First-principles data

Within DFT-r2SCAN, wolframite-type InVO4 (P2/c) (+1.5% equibiaxial strain in (001)) is found to have an ε(0) of 29.6.

LaLuSe3 (Pnma) was studied in DFT-PBEsol, where its ε(0) equals 21.1.

Within DFT-PBEsol, ZrAuGa (F-43m) (remark: doubtful) is found to have an ε(0) of 24.8.

Within DFT-r2SCAN, Cs2NaInBr6 (Fm-3m) is found to have an ε(0) of 8.3.

Within DFT-r2SCAN, Rb2Li2HfSe4 (C222) is found to have an ε(0) of 8.7.

Within DFT-r2SCAN, RbTaSCl4 (C2) (-1% equibiaxial strain in (010)) is found to have an ε(0) of 6.3.

Within DFT-PBEsol, MgZnCd2Te3Se (Cm) (remark: doubtful) is found to have an ε(0) of 10.8.

ZnZrF6 (R-3) (uniaxial strain ∥ [0001]: +0.8%) was studied in DFT-r2SCAN, where its ε(0) equals 6.8.

Ba2ZrTiN4 (I-4) was studied in DFT-r2SCAN, where its ε(0) equals 19.6.

CsIrTe2 (R-3m) (+1.5% uniaxial strain along [0001]) was studied in DFT-r2SCAN, where its ε(0) equals 13.4.

Within DFT-PBEsol, BaCaZnTe3 (Cmcm) (strained +6.75% in shear between [001] and [100]) is found to have an ε(0) of 15.1.

Cd2MgBeS2Se2 (Pm) was studied in DFT-r2SCAN, where its ε(0) equals 8.6.

La2Hf2O5Se2 (I4/mmm) was studied in DFT-PBEsol, where its ε(0) equals 16.0.

Within DFT-r2SCAN, Li2YInSeS3 (Pm) is found to have an ε(0) of 23.4.

Within DFT-PBEsol, CaZn3O4 (Pm-3m) (remark: doubtful) is found to have an ε(0) of 67.2.

Within r2SCAN+D3(BJ), Lu2Si2O7 (C2/m) is found to have an ε(0) of 8.4.

ordered Ba0.5Ca0.5AgTeF (P4mm) (in the BaSrAg2Te2F2 lattice) was studied in DFT-r2SCAN, where its ε(0) equals 20.2.

Within DFT-PBEsol, BaPdF6 (Fm-3m) is found to have an ε(0) of 4.8.

Within DFT-PBEsol, Li2MgSiSe3S (P1) is found to have an ε(0) of 7.4.

tetragonal BaTiO3 (under biaxial strain of -2.4% in the (110) plane, other dimensions fixed) was studied in SOGGA, where its ε(0) equals 604.2. Experiment gives unstrained BaTiO3 (perovskite, P4mm) a static permittivity of 1700 (ceramic).

Sr5MgS6 (C2/m) was studied in DFT-PBEsol, where its ε(0) equals 15.9.

Sr4H5F3 (P-43m) was studied in DFT (LDA), where its ε(0) equals 8.0.

As2ZrO5 (Cmc21) was studied in DFT-r2SCAN, where its ε(0) equals 10.4.

Within DFT-PBEsol, Li2CdSiSe2STe (Cm) (under biaxial strain of +2.4% in the (001) plane, other dimensions fixed) is found to have an ε(0) of 9.6.

Within DFT-PBEsol, CsBeBr3 (Cmc21) is found to have an ε(0) of 5.9.

Within DFT-r2SCAN, monoclinic AlNbO4 (-1% equibiaxial strain in (001)) is found to have an ε(0) of 11.8. In experiments on unstrained AlNbO4 (C2/m), the static permittivity is 12 (ceramic, microwave frequency).

CaCdHgF6 (Imm2) (on the lattice of SrCaHgF6) was studied in DFT-PBEsol, where its ε(0) equals 12.8.

Within DFT-r2SCAN, MgZn2SeTe2 (Imm2) (strained +4.5% in shear between [100] and [010]) is found to have an ε(0) of 9.2.

Within AM05, CaRhO6I (P312) is found to have an ε(0) of 11.0.

Within DFT-PBEsol, tetragonal scheelite BiVO4 (I41/a) (+1.5% biaxial strain in the (110) plane) is found to have an ε(0) of 71.7. As measured, unstrained BiVO4 (C2/c) has a static permittivity of 68 (ceramic, microwave frequency).

LaAlWO6 (P312) was studied in DFT-r2SCAN, where its ε(0) equals 26.8.

2H-ScCuO2 (uniaxial strain ∥ [0001]: +2%) was studied in DFT-r2SCAN, where its ε(0) equals 12.7.